Crystal; Space group; System; Method; Remark; Result
calcium palladium phosphide CaPd2P2; P2/m; neutral phosphorus antisite on the palladium site (P_Pd) (site 2 of 2), 30-atom cell; r2SCAN+SOC; -; electronic DOS in a window of about ±0.4 eV centered on the Fermi energy 0.328 states/eV per atom
W8Mo intermetallic; I4/mmm; -; rev-vdW-DF2; -; electronic DOS in a window of about ±0.4 eV centered on the Fermi energy 0.522 states/eV per atom
Zr2PbC; P63/mmc; neutral Zr-on-Pb antisite, 32-atom cell; r2SCAN meta-GGA; -; electronic DOS in a window of about ±0.4 eV centered on the Fermi energy 0.481 states/eV per atom
MoRu2Ni intermetallic; P4/mmm; iron substitutional on ruthenium (Fe_Ru), 1 in 16; r2SCAN meta-GGA; -; "electronic DOS in a window of about ±0.4 eV centered on the Fermi energy 0.736 states/eV per atom; spin polarization near EF 0.50 %; net magnetic moment of the simulation cell (spin only) 2.632 μB; maximum atom-resolved spin moment 2.777 μB"
Y4Pt6ZnPdCd4; Cm; -; HSE06 hybrid DFT; -; electronic DOS in a window of about ±0.4 eV centered on the Fermi energy 0.369 states/eV per atom
Sn2Si4C3Ge3; Pm; neutral silicon vacancy (V_Si) (site 3 of 4), 24-atom cell; r2SCAN meta-GGA; -; electronic DOS in a window of about ±0.4 eV centered on the Fermi energy 0.228 states/eV per atom
BaCa2Mg2In2; R-3m; Sn substituting for In, 1 in 8; MS0; -; electronic DOS in a window of about ±0.4 eV centered on the Fermi energy 0.505 states/eV per atom
CuGa2Te4; P-42m; neutral Ga-on-Cu antisite, 28-atom cell; HSE06 hybrid DFT; -; electronic DOS in a window of about ±0.4 eV centered on the Fermi energy 0.309 states/eV per atom
CaScPt2Al intermetallic; I-4m2; neutral calcium antisite on the scandium site (Ca_Sc), 45-atom cell; vdW-DF-cx; -; electronic DOS in a window of about ±0.4 eV centered on the Fermi energy 0.551 states/eV per atom
GeSi4C2; Cm; neutral silicon vacancy (V_Si) (site 7 of 8), 42-atom cell; HSE06 hybrid DFT; -; electronic DOS in a window of about ±0.4 eV centered on the Fermi energy 0.115 states/eV per atom
BaPdZn2 intermetallic; R3m; gallium substitutional on zinc (Ga_Zn) (site 2 of 2), 1 in 16; HSE06 hybrid DFT; -; electronic DOS in a window of about ±0.4 eV centered on the Fermi energy 0.448 states/eV per atom
VPd8 intermetallic; I4/mmm; zinc substitutional on palladium (Zn_Pd) (next to 10 Pd and 2 V), 1 in 24; r2SCAN meta-GGA; -; electronic DOS in a window of about ±0.4 eV centered on the Fermi energy 0.881 states/eV per atom
Ba3Pd3Cu intermetallic; C2/m; -; SOGGA; -; electronic DOS in a window of about ±0.4 eV centered on the Fermi energy 0.407 states/eV per atom
MgRuRhSi; F-43m; -; DFT (PBEsol); -; electronic DOS in a window of about ±0.4 eV centered on the Fermi energy 0.387 states/eV per atom
hafnium titanium tin sulfide HfTi2SnS8; P2/m; neutral sulfur vacancy (V_S) (next to 2 Sn and 1 Ti), 24-atom cell; rev-vdW-DF2; -; electronic DOS in a window of about ±0.4 eV centered on the Fermi energy 0.214 states/eV per atom
CsCl-type RuSi; Pm-3m; Mn substituting for Ru, 1 in 16; r2SCAN meta-GGA; -; electronic DOS in a window of about ±0.4 eV centered on the Fermi energy 0.134 states/eV per atom
T′-La2CuO4; I4/mmm; Mg substituting for Cu, 1 in 5; r2SCAN meta-GGA; -; electronic DOS in a window of about ±0.4 eV centered on the Fermi energy 0.080 states/eV per atom
FeCo7 intermetallic; Fm-3m; ruthenium substitutional on iron (Ru_Fe), 1 in 4; r2SCAN meta-GGA; -; "electronic DOS in a window of about ±0.4 eV centered on the Fermi energy 0.678 states/eV per atom; spin polarization near EF -57.84 %; maximum atom-resolved spin moment 2.941 μB"
4H-NbSe2; P-6m2; bromine substitutional on selenium (Br_Se) (site 1 of 4), 1 in 24; rev-vdW-DF2; -; electronic DOS in a window of about ±0.4 eV centered on the Fermi energy 0.730 states/eV per atom
Fe3Pt2Ni7 intermetallic; P4/mmm; neutral platinum antisite on the nickel site (Pt_Ni) (next to 4 Fe, 4 Ni and 4 Pt), 48-atom cell; BEEF-vdW; -; "electronic DOS in a window of about ±0.4 eV centered on the Fermi energy 0.912 states/eV per atom; spin polarization near EF -60.07 %; net magnetic moment of the simulation cell (spin only) 56.85 μB; maximum atom-resolved spin moment 3.013 μB"
MnFe3Al4 intermetallic; P4/mmm; nickel substitutional on iron (Ni_Fe) (site 2 of 2), 1 in 12; r2SCAN meta-GGA; doubtful: the cells may be in different spin or electronic states, so their differences needn't come from the stated change; "electronic DOS in a window of about ±0.4 eV centered on the Fermi energy 0.586 states/eV per atom; spin polarization near EF -36.46 %; net magnetic moment of the simulation cell (spin only) 23.68 μB; maximum atom-resolved spin moment 3.401 μB"
barium silver aluminum selenide BaAg2AlSe4; I222; neutral silver antisite on the aluminum site (Ag_Al), 32-atom cell; r2SCAN meta-GGA; -; electronic DOS in a window of about ±0.4 eV centered on the Fermi energy 0.402 states/eV per atom
niobium tungsten boride Nb2WB6; R-3m; -; TPSS; -; electronic DOS in a window of about ±0.4 eV centered on the Fermi energy 0.379 states/eV per atom
Fe2PtNi; I4/mmm; neutral Pt vacancy, 32-atom cell; HSE06 hybrid DFT; -; "electronic DOS in a window of about ±0.4 eV centered on the Fermi energy 0.391 states/eV per atom; spin polarization near EF -52.09 %; maximum atom-resolved spin moment 3.357 μB"
CoSn2 intermetallic; I4/mcm; -; DFT (PBEsol); -; electronic DOS in a window of about ±0.4 eV centered on the Fermi energy 0.559 states/eV per atom
titanium tantalum germanide TiTaGe; I4/mmm; -; HSE06 hybrid DFT; -; electronic DOS in a window of about ±0.4 eV centered on the Fermi energy 0.423 states/eV per atom
platinum telluride PtTe; R-3m; tin substitutional on platinum (Sn_Pt), 7.14% Sn; OFR2; -; electronic DOS in a window of about ±0.4 eV centered on the Fermi energy 0.472 states/eV per atom
Sr3Rh2Zn intermetallic; R-3c; -; AM05; -; electronic DOS in a window of about ±0.4 eV centered on the Fermi energy 0.460 states/eV per atom
Cr2AgS4; I41/amd; -; AM05; -; "electronic DOS in a window of about ±0.4 eV centered on the Fermi energy 0.453 states/eV per atom; spin polarization near EF 79.87 %; maximum atom-resolved spin moment 2.723 μB"
Ni3Au2In2 intermetallic; R-3m; gallium substitutional on indium (Ga_In), 25% Ga; SOGGA; doubtful: this method may have relaxed the cell to another structure than the given one; electronic DOS in a window of about ±0.4 eV centered on the Fermi energy 0.564 states/eV per atom
Rh2Pt intermetallic; P-3m1; neutral platinum antisite on the rhodium site (Pt_Rh), 27-atom cell; TM; -; electronic DOS in a window of about ±0.4 eV centered on the Fermi energy 1.528 states/eV per atom
scandium copper zinc silicide Sc3CuZn3Si2; P31m; neutral zinc antisite on the silicon site (Zn_Si), 27-atom cell; HSE06 hybrid DFT; -; electronic DOS in a window of about ±0.4 eV centered on the Fermi energy 0.270 states/eV per atom